Simulation summary

Ag2ZnSiSe2S2 in C2 by HSE06 -> theoretical energy gap 2.37 eV